Computed values

Task: estimate the r²SCAN+SOC result for CuPdFe (No. 12).
Answer: Fe orbital moment for magnetization along the b axis 0.059 μB, Pd orbital moment for magnetization along the b axis 0.025 μB, μ_orb of Fe (spins ∥ [1 0 0.47]) 0.062 μB and μ_orb of Pd (spins ∥ [1 0 0.47]) 0.024 μB

Task: estimate the result of a learned potential for S-Sb-Si glass (10 at.% Sb and 6 at.% Si, balance S) (remark: the network and its density may be an artifact of the potential).
Answer: mean coordination number ⟨r⟩ 2.227